Q: What does HSE06-D3(BJ)//r²SCAN+rVV10 give for the etch step (*Si)SiH3 + *Si-H → *Si-*Si + SiH4(g) (SiH4 leaving, with a neighbour's H; once the site has reacted with 2 H2) on Si(110), with one H on each top Si atom (1.25 nm² cell) (remark: r2SCAN+rVV10 missed its lab check on barriers; a higher saddle may lie on the way; may include the relief of strain in an etched pit; the saddle covers only part of the step)?
A: The backward barrier from the surface-bound products is 1.56 eV.

Q: What does HSE06-D3(BJ)//r²SCAN+rVV10 give for the etch step (*O)3SiF + HCl(g) + NH3(g) → (*O)2SiClF + *OH + NH3(g) (HCl breaking the Si-O back bond, with NH3 as the proton's relay) on amorphous SiO<sub>2</sub> surface with a coverage of 4.1 OH/nm² (fourfold-coordinated Si, initially 1.58 Å from F and 1.60/1.61/1.63 Å from its O neighbors, 1.63 Å bond dissociates, 1.45 nm² simulation cell) (remark: r2SCAN+rVV10 missed its lab check on barriers; a higher saddle may lie on the way; one patch of a glass that a learned potential made; one site of one small amorphous model; the reference surface relaxed to a lower form; the saddle covers only a later part of the step; the saddle covers only part of the step; the surface is metastable, as it has a lower form)?
A: The backward barrier from the surface-bound products is 1.55 eV.